First-principles data

K2SO3 [P-3m1] by G0W0+BSE => E<sub>B</sub> of the lowest-lying direct exciton 2.154 eV, energy of the lowest optically active exciton 6.330 eV, refractive index at 589 nm including excitonic effects 1.606
PbO [P213], on the lattice of SnO by DSH => calculated band gap 3.24 eV [experiment: unstrained PbO (phase not stated): band gap = 2.0 eV (indirect)]
orthorhombic Pt1 Ta1 [Cmcm, No. 63] by HSE06 (remark: without LO-TO splitting) => top zone-centre optical mode 190 cm^-1
tetragonal ordered Cu<sub>2</sub>Te<sub>0.5</sub>Se<sub>2.5</sub> [I4/m, No. 87] by PBEsol => E<sub>form</sub> -0.02 eV/atom
trigonal Ag1 H6 In1 Ru1 [P312, No. 149] by HSE06 (remark: without LO-TO splitting) => top zone-centre optical mode 1858 cm^-1
rhombohedral Au1 F6 Na1 [R-3, No. 148] by SevenNet-0+D3(BJ) (machine-learned potential) => stiffness matrix element C11 9.64 GPa, stiffness matrix element C12 25.46 GPa, stiffness matrix element C13 20.35 GPa, stiffness matrix element C33 38.96 GPa, stiffness matrix element C44 -14.05 GPa
AgBi3S6 [P-1], +1.6% uniaxial strain along [010] by PBEsol (remark: without LO-TO splitting) => top zone-centre optical mode 323 cm^-1
monoclinic Al1 Co1 H2 O4 [Cm, No. 8] by LDA (remark: doubtful: it includes the strain energy of another functional's geometry) => E<sub>form</sub> -1.97 eV/atom
rhombohedral Hf1 O3 Sn1 [R3m, No. 160], ε<sub>biax</sub> = -3% in the (0001) plane by LAK => calculated minimum direct energy gap 3.320 eV
trigonal Cr1 Se4 Te2 W2 [P3m1, No. 156] by r²SCAN+rVV10 (remark: not the ground state; doubtful) => hole effective mass m<sub>h</sub>* harmonically averaged over directions 1.487 m_0
Al3BP4 [P-4m2], on the lattice of Ga3BP4 by r²SCAN => calculated minimum direct energy gap 1.188 eV
tetragonal N1 Sn1 Y1 Zn2 [P4/mmm, No. 123] by HSE06 => calculated band gap 0.00 eV
monoclinic Ag3 Cs2 F6 Li1 [C2, No. 5] by PBEsol => E<sub>form</sub> -1.79 eV/atom
cubic Au1 Cu4 Zr1 [F-43m, No. 216], ε<sub>biax</sub> = -0.8% in the (111) plane by r²SCAN+SOC => V/N 13.6 Å³ per atom
orthorhombic C3 Ca2 [Pnnm, No. 58] by PBEsol => v<sub>t</sub> (polycrystal) 2.341 km s⁻¹, Debye temperature Θ<sub>D</sub> from the average sound velocity 309.5 K
Y6InBiO2 [Fm-3m] by r²SCAN => D(E) averaged from about 0.4 eV below to about 0.4 eV above E<sub>F</sub> 0.830 states/eV per atom, highest zone-center phonon frequency of the computed cell 359.8 cm^-1, alloy formation enthalpy from the Pm-3m parent compounds Y<sub>3</sub>InO and Y<sub>3</sub>BiO 3.667 meV/atom